According to HSE06 on r2SCAN+rVV10 geometries, a bilayer of GaSe-type GaInTe2 (Te-In-Ga-Te from the bottom) on GaSe-type GaInTe2 (Te-Ga-In-Te from the bottom) in AbbA BccB stacking (sites lettered from the bottom, anions in capitals) (remark: not checked against measurements) has a ΔV (electrostatic potential averaged over atomic sites, top layer − bottom layer) of -26.8 mV.
At the HSE06 on r2SCAN+rVV10 geometries level, an antiparallel-stacked CdCl<sub>2</sub> bilayer in the AbC AcB configuration (sites labeled bottom to top, uppercase for anions and lowercase for cations) (remark: not checked against measurements) shows a ΔV (electrostatic potential averaged over atomic sites, top layer − bottom layer) of -13.4 mV.